Within TM, the (101) surface plane of Ta2Rh2In (I4/mmm, no. 139) (9.3 Å thick film) (remark: doubtful: it includes the strain energy of another functional's geometry) is found to have a surface energy of 2.79 J/m². Neutral interstitial C in Hf2InN (P6_3/mmc, no. 194) (32-atom supercell) was studied in HSE06, where its density of states within about 0.4 eV of the Fermi level equals 0.273 states/eV per atom. S replacing Se (site 1 of 4) in In3GaSe4 (P-6m2, no. 187) (on 1 of 24 sublattice sites) was studied in r2SCAN+D3(BJ), where its substitution energy equals -0.10 eV. The (0001) surface plane of TaRu3 (R-3m, no. 166) (21.9 Å thick film) was studied in r2SCAN+SOC, where its work function equals 4.60 eV. The neutral Sr self-interstitial in Sr4PtPd5P6 (Immm, no. 71) (32-atom supercell, referenced to the pure elements) was studied in r2SCAN+SOC (remark: doubtful: it includes the strain energy of another functional's geometry), where its defect formation energy equals 3.34 eV. Within MACE-MPA-0 (machine-learned potential), Re replacing Ta (7-fold site) in Ta3B4 (Immm, no. 71) (on 1 of 15 sublattice sites) is found to have a substitution energy of 1.14 eV. Within PBEsol, a neutral Pd interstitial in Ca2Pd9Sb4 (P-3m1) (45-atom cell) is found to have a density of states within about 0.4 eV of the Fermi level of 0.477 states/eV per atom. Within PBEsol, the (001) surface of Mg3MoN3 (Cmcm) (6.7 Å film) is found to have a density of states within about 0.2 eV of the Fermi level of 0.275 states/eV per atom. Within PBEsol, KCNSe (P2_1/c, no. 14) is found to have an energy of formation of -0.29 eV per atom. Within r2SCAN, a neutral La vacancy (next to 4 Sb and 2 Se) in La2SbSe (P4/mmm, no. 123) (32-atom supercell) is found to have a mean outward shift of the defect site's first shell of neighbours of -0.007 Å and a largest shift of a host atom of 0.098 Å. Within vdW-DF-cx, MgZrCo4 (F-43m) is found to have a density of states within about 0.4 eV of the Fermi level of 1.246 states/eV per atom, a spin polarisation near the Fermi level of -46.56 % and a largest spin moment on one atom of 0.991 μB. Br substituting for Te (3-fold site) in Sb4Te3 (R-3m) (1 in 12) was studied in HSE06, where its calculated gap between filled and empty levels equals 0.000 eV. A neutral Al-on-Ti antisite (next to 6 Al, 4 Pd and 4 Ti) in Ti3Pd2Al2 (R-3m) (28-atom cell) was studied in r2SCAN, where its mean outward shift of the defect site's first shell of neighbours equals -0.025 Å and its largest shift of a host atom equals 0.309 Å. Within SCAN+rVV10, Sn3Ge2Si7 (Pm, no. 6) is found to have a calculated widest gap near the Fermi level of 0.414 eV and a calculated gap between filled and empty levels of 0.414 eV. Within r2SCAN, the (110) surface plane of MgInBi (F-43m, no. 216) (12.4 Å thick film) is found to have a mean distance to the nearest neighbour of 2.991 Å, a distance between the film's outermost nuclei of 9.912 Å and a shortest distance between two atoms of 2.908 Å. Within LDA, the (100) surface of BeZn3S4 (I-42m) (13.1 Å film) (remark: doubtful: it includes the strain energy of another functional's geometry) is found to have a surface energy of 1.70 J/m².